Simulation summary

La2Hf2O7 (amorphous), reaction Hf-O + H2 → Hf-H + H-O of one molecule with one Hf-O bond, at one 1.98 Å bond picked for a low transition state, with the attacked Hf bonded to 6 O, and the leaving O to 1 Hf and 2 La at angles of 106° and 128° to the bond / r²SCAN+rVV10 (remark: this method missed its lab check on reaction energies; a learned potential made the glass; other bonds change too; the search is unsure in glasses with a metal; the attacked bond doesn't fully break; the energy may include a settling of the glass) / free energy change of the reaction at 25 °C with every gaseous species at 1 bar 1.06 eV / free energy change of the reaction at 400 °C with every gaseous species at 1 bar 1.55 eV / free energy change of the reaction at 900 °C with every gaseous species at 1 bar 2.21 eV
hydrogenated amorphous SiCN with 21 atomic percent hydrogen (simulated as Si46N32C26H28), reaction Si-N + HCl → Si-Cl + H-N of one molecule with one Si-N bond, at one 1.71 Å bond picked for a low transition state and as typical, with the attacked Si bonded to 1 H and 3 N, and the leaving N to 1 H and 2 Si at angles of 92° and 131° to the bond / r²SCAN+rVV10 (remark: this method missed its lab check on reaction energies; the glass is a bond-switching model; this glass's gap and easiest reactions may be those of defects; the attacked bond doesn't fully break) / free energy change of the reaction at 25 °C with every gaseous species at 1 bar -0.59 eV / free energy change of the reaction at 400 °C with every gaseous species at 1 bar -0.02 eV / free energy change of the reaction at 900 °C with every gaseous species at 1 bar 0.72 eV
GeSe (amorphous), reaction Ge-Ge + HCl → Ge-Cl + H-Ge of one molecule with one Ge-Ge bond, at one 2.59 Å bond picked for a low product, with the attacked Ge bonded to 2 Se and 1 Ge, and the leaving Ge to 3 Se and 1 Ge at angles of 107°, 116° and 122° to the bond / r²SCAN+rVV10 (remark: this method missed its lab check on reaction energies; a learned potential made the glass; the molecule splits at another bond first) / free energy change of the reaction at 25 °C with every gaseous species at 1 bar 0.04 eV / free energy change of the reaction at 400 °C with every gaseous species at 1 bar 0.58 eV / free energy change of the reaction at 900 °C with every gaseous species at 1 bar 1.26 eV
In2O3 (amorphous), reaction In-O + HCl → In-Cl + H-O of one molecule with one In-O bond, at one 2.21 Å bond picked for a low transition state, with the attacked In bonded to 5 O, and the leaving O to 4 In at angles of 91°, 97° and 155° to the bond / r²SCAN+rVV10 (remark: this method missed its lab check on reaction energies; a learned potential made the glass; other bonds change too; the search is unsure in glasses with a metal; the molecule falls apart with no barrier; includes a lasting rearrangement of the glass) / free energy change of the reaction at 25 °C with every gaseous species at 1 bar 0.47 eV / free energy change of the reaction at 400 °C with every gaseous species at 1 bar 1.07 eV / free energy change of the reaction at 900 °C with every gaseous species at 1 bar 1.85 eV
BSG oxide with a 4:15 B-to-Si atomic ratio (simulation cell Si30B8O72), reaction Si-O + NH3 → Si-NH2 + H-O of one molecule with one Si-O bond, at one 1.61 Å bond picked as typical, with the attacked Si bonded to 4 O, and the leaving O to 2 Si at an angle of 153° to the bond / r²SCAN+rVV10 (remark: this method missed its lab check on reaction energies; the glass is a bond-switching model) / free energy change of the reaction at 25 °C with every gaseous species at 1 bar 1.40 eV / free energy change of the reaction at 400 °C with every gaseous species at 1 bar 2.01 eV / free energy change of the reaction at 900 °C with every gaseous species at 1 bar 2.77 eV
amorphous SiO2 containing one OH for every six silicon atoms (simulated as Si36O75H6), reaction Si-O + CH3OH → Si-OCH3 + H-O of one molecule with one Si-O bond, at one 1.64 Å bond picked as typical, with the attacked Si bonded to 4 O, and the leaving O to 2 Si at an angle of 132° to the bond / r²SCAN+rVV10 (remark: this method missed its lab check on reaction energies; the glass is a bond-switching model; includes a lasting rearrangement of the glass) / free energy change of the reaction at 25 °C with every gaseous species at 1 bar 1.31 eV / free energy change of the reaction at 400 °C with every gaseous species at 1 bar 2.03 eV / free energy change of the reaction at 900 °C with every gaseous species at 1 bar 2.94 eV
MgAl2O4 (amorphous), reaction Al-O + HF → Al-F + H-O of one molecule with one Al-O bond, at one 1.75 Å bond picked for a low product, with the attacked Al bonded to 4 O, and the leaving O to 2 Al and 1 Mg at angles of 96° and 132° to the bond / r²SCAN+rVV10 (remark: this method missed its lab check on reaction energies; a learned potential made the glass; other bonds change too; the search is unsure in glasses with a metal; the molecule falls apart with no barrier; the attacked bond doesn't fully break; includes a lasting rearrangement of the glass) / free energy change of the reaction at 25 °C with every gaseous species at 1 bar -1.66 eV / free energy change of the reaction at 400 °C with every gaseous species at 1 bar -1.07 eV / free energy change of the reaction at 900 °C with every gaseous species at 1 bar -0.30 eV
amorphous hydrogenated silicon-rich nitride (SiN:H) with 13 atomic percent hydrogen (simulation cell Si52N56H16), reaction Si-Si + NH3 → Si-NH2 + H-Si of one molecule with one Si-Si bond, at one 2.37 Å bond picked as typical, with the attacked Si bonded to 2 N and 2 Si, and the leaving Si to 1 H, 2 N and 1 Si at angles of 100°, 114° and 119° to the bond / r²SCAN+rVV10 (remark: this method missed its lab check on reaction energies; the glass is a bond-switching model; other bonds change too) / free energy change of the reaction at 25 °C with every gaseous species at 1 bar 1.23 eV / free energy change of the reaction at 400 °C with every gaseous species at 1 bar 1.92 eV / free energy change of the reaction at 900 °C with every gaseous species at 1 bar 2.82 eV
Si28B6P4O75 model of BPSG with three B and two P for every 14 Si, reaction P-O + H2S → P-SH + H-O of one molecule with one P-O bond, at one 1.56 Å bond picked as typical, with the attacked P bonded to 4 O, and the leaving O to 1 P and 1 Si at an angle of 134° to the bond / r²SCAN+rVV10 (remark: this method missed its lab check on reaction energies; the glass is a bond-switching model) / free energy change of the reaction at 25 °C with every gaseous species at 1 bar 1.30 eV / free energy change of the reaction at 400 °C with every gaseous species at 1 bar 1.91 eV / free energy change of the reaction at 900 °C with every gaseous species at 1 bar 2.68 eV
amorphous ZrSiO4, reaction Si-O + H2 → Si-H + H-O of one molecule with one Si-O bond, at one 1.64 Å bond picked as typical, with the attacked Si bonded to 4 O, and the leaving O to 2 Si at an angle of 120° to the bond / r²SCAN+rVV10 (remark: this method missed its lab check on reaction energies; a learned potential made the glass; other bonds change too; the search is unsure in glasses with a metal) / free energy change of the reaction at 25 °C with every gaseous species at 1 bar 2.28 eV / free energy change of the reaction at 400 °C with every gaseous species at 1 bar 2.74 eV / free energy change of the reaction at 900 °C with every gaseous species at 1 bar 3.36 eV
Hf2Si2O5N2 (amorphous), reaction Si-N + H2 → Si-H + H-N of one molecule with one Si-N bond, at one 1.68 Å bond picked for a low transition state, with the attacked Si bonded to 2 O and 2 N, and the leaving N to 2 Si and 1 Hf at angles of 121° and 128° to the bond / r²SCAN+rVV10 (remark: this method missed its lab check on reaction energies; a learned potential made the glass; other bonds change too; the search is unsure in glasses with a metal; the attacked bond doesn't fully break) / free energy change of the reaction at 25 °C with every gaseous species at 1 bar 0.91 eV / free energy change of the reaction at 400 °C with every gaseous species at 1 bar 1.41 eV / free energy change of the reaction at 900 °C with every gaseous species at 1 bar 2.09 eV
amorphous SiOₓ with x = 1.5 (modelled as Si44O66), reaction Si-Si + HCl → Si-Cl + H-Si of one molecule with one Si-Si bond, at one 2.37 Å bond picked as typical, with the attacked Si bonded to 3 O and 1 Si, and the leaving Si to 2 O and 2 Si at angles of 99°, 109° and 117° to the bond / r²SCAN+rVV10 (remark: this method missed its lab check on reaction energies; the glass is a bond-switching model) / free energy change of the reaction at 25 °C with every gaseous species at 1 bar -0.03 eV / free energy change of the reaction at 400 °C with every gaseous species at 1 bar 0.57 eV / free energy change of the reaction at 900 °C with every gaseous species at 1 bar 1.34 eV